Simulation summary

DFT (PBEsol) gives Ag₄TeO₅(001) surface (space group I4/m, No. 87) (3.9 Å thick layer) an ionization potential (IP) of 5.98 eV.
vdW-DF3-opt1 gives a sheet of Li₂TeCl₆ (space group P3̄1m, No. 162) (1L) an ionization potential (IP) of 7.49 eV.